Calculated properties

Q: What does GGA-PBEsol give for Sr2CaI6 [P-62m]?
A: The static ε_r is 14.2.

Task: estimate the HSE06+BSE result for ilmenite-type LiNbO3 [R-3] (-1% biaxial strain in the (11-20) plane).
Answer: E_B of the lowest-lying direct exciton 0.954 eV, energy of the lowest optically active exciton 4.616 eV and refractive index at 589 nm including excitonic effects 2.207
In experiments on unstrained LiNbO3 (R3c), the refractive index is 2.2 (at 1550 nm).